Sn8Rh3Co (P422) was studied in BEEF-vdW, where its heat of formation equals -0.27 eV per atom.
In5Al3Pd4 (P-43m) was studied in WC, where its density of states within about 0.4 eV of the Fermi energy equals 0.397 states/eV per atom.